With PET-OMAD-S+D3(BJ) (machine-learned potential), we obtain for Bi$_{8}$Se$_{5}$Cl (R3m) (mid pair) a defect pairing energy (negative when pairing is favourable) of 0.413 eV.
With LAK, we obtain for Tl$_{2}$W$_{9}$Si$_{16}$ (P1) (near configuration) (remark: doubtful: it includes the strain energy of another functional's geometry) a defect pairing energy (negative when pairing is favourable) of -0.503 eV.
With EAM (force field), we obtain for FeAl$_{9}$Ag$_{2}$Ti$_{4}$ (Cmmm) (mid pair) a defect pairing energy (negative when pairing is favourable) of 0.047 eV.
Calculations on MnMg$_{11}$B$_{4}$N$_{12}$ (Amm2) (widely separated impurity pair) with DFT-PBEsol (remark: doubtful: the cell, or its vacuum, may be too small for this result) yield a defect pairing energy (negative when pairing is favourable) of 0.065 eV.
Calculations on Al$_{21}$Si$_{2}$P$_{10}$As$_{9}$ (P1) (near configuration) with PET-MAD-S 1.6 (machine-learned potential) yield a defect pairing energy (negative when pairing is favourable) of 0.041 eV.
With GFN1-xTB (tight binding), we obtain for Si$_{35}$C$_{33}$O$_{2}$ (P1) (mid pair) (remark: doubtful: it includes the strain energy of another functional's geometry) a defect pairing energy (negative when pairing is favourable) of -1.398 eV.
With mBEEF, we obtain for In7GaGeP7 (P1) (far pair) (remark: doubtful: it includes the strain energy of another functional's geometry) a defect pairing energy (negative when pairing is favourable) of -0.001 eV.
Calculations on Ga$_{5}$SiP$_{2}$As$_{3}$Sb (Cm) (widely separated impurity pair) with OFR2 (remark: doubtful: it includes the strain energy of another functional's geometry) yield a defect pairing energy (negative when pairing is favourable) of -0.196 eV.
With HISS, we obtain for Ba2Sr2Ge2AsSe7 (P1) (middle pair) (remark: doubtful: it includes the strain energy of another functional's geometry) a defect pairing energy (negative when pairing is favourable) of -0.428 eV.
Calculations on Cu$_{6}$As$_{2}$PS$_{7}$ (Cc) (mid pair) with r2SCAN+SOC (remark: doubtful: it includes the strain energy of another functional's geometry) yield a defect pairing energy (negative when pairing is favourable) of -0.003 eV.
With DFT (LDA), we obtain for Ta$_{4}$Ca$_{4}$SO$_{13}$ (Pmma) (widely separated impurity pair) (remark: doubtful: it includes the strain energy of another functional's geometry) a defect pairing energy (negative when pairing is favourable) of 0.339 eV.
Calculations on Ba$_{4}$BO$_{7}$ (P1) (mid pair) with DFT-PBEsol yield a defect pairing energy (negative when pairing is favourable) of -0.854 eV.
With SevenNet-l3i5+D3(BJ) (machine-learned potential), we obtain for Cu$_{4}$Mg$_{2}$Si$_{2}$S$_{2}$SbTe$_{5}$ (P1) (widely separated impurity pair) a defect pairing energy (negative when pairing is favourable) of -0.044 eV.
Calculations on Tl$_{2}$K$_{4}$Rb$_{2}$SeCl$_{7}$ (C2/m) (near configuration) with DFT-r2SCAN yield a defect pairing energy (negative when pairing is favourable) of -0.611 eV.
Calculations on Sc4Al4SO11 (P1) (close pair) with r2SCAN+D3(BJ) yield a defect pairing energy (negative when pairing is favourable) of -0.789 eV.
With DFT-r2SCAN, we obtain for MgCd7Se4Te4 (Cm) (close pair) (remark: doubtful: the cells may differ in a second way, such as a distortion that only some of them made, so their differences needn't come from the stated change) a defect pairing energy (negative when pairing is favourable) of -0.223 eV.